Computed values

Task: estimate the HSE12 result for Hf3Zr3VBi2 in P-62m.
Answer: computed band-gap energy 0.0 eV

Q: What does SCAN give for AlSbSSe3 in P1?
A: The computed band-gap energy is 1.6 eV.